Ru3 V2 (I4/mmm)
functional: r2SCAN+SOC
remark: doubtful: it includes the strain energy of another functional's geometry
E_form: -0.2 eV atom⁻¹